DFT results

formula & symmetry & method & remark & excess enthalpy over a mechanical mixture of P21/c BaSnO₂ and P21/c SrSnO₂ [meV per atom] \\
\hline
ordered Ba₀.₅Sr₀.₅SnO₂ & P2₁ & r²SCAN & doubtful: it includes the strain energy of another functional's geometry & 13.72 \\